DFT results

Crystal, Symmetry, Theory, Remark, Result
monoclinic Y2CaSe2S2, P2/m, HSE, -, calculated band gap 2.35 eV
monoclinic GaRuY4, C2/c, r²SCAN, -, energy of formation -0.41 eV per atom
orthorhombic Al10Pd2La, Fmmm, r²SCAN, -, elastic constant (C11) 176 GPa; elastic constant (C12) 57.5 GPa; elastic constant (C13) 63.5 GPa; elastic constant (C22) 199 GPa; elastic constant (C23) 73.5 GPa; elastic constant (C33) 140 GPa
trigonal PuSrRbCl6, P-31c, r2SCAN+rVV10, -, "sizes of spin moments (with spin-orbit coupling, Pu) 4.55 μB; net spin moment (with spin-orbit coupling) 4.86 μB per formula unit"
monoclinic Mn3VP4O16, Pm, r2SCAN+U, -, net moment 0.25 μB per atom
CsSi, P-43n, r²SCAN, -, shear modulus 5.7 GPa; Young's modulus 15.0 GPa; Poisson ratio 0.31; density 3.39 g/cm³; hydrostatic bulk modulus 13.4 GPa; universal anisotropy index 0.30
tetragonal Sn2MgCaBa, I-4m2, r²SCAN, -, nearest neighbours (Sn–Sn) 2.90 Å; nearest neighbours (Ca–Sn) 3.09 Å; nearest neighbours (Mg–Sn) 3.09 Å; nearest neighbours (Ba–Sn) 3.86 Å
monoclinic Sn2AuSe4, Cc, r2SCAN+rVV10, "metallic, and in good metals electrons carry most of the heat", bulk over shear modulus 3.02; longitudinal sound speed 3.17 km/s; transverse sound speed 1.52 km/s; mean sound speed 1.71 km/s; Debye temperature 173 K; minimum lattice thermal conductivity 0.40 W/(m K)